Task: estimate the r²SCAN+rVV10 result for O6 Ru2 Sr1 (P-31m) (under biaxial strain of -0.8% in the (10-10) plane).
Answer: mean atomic volume 13.3 Å3/atom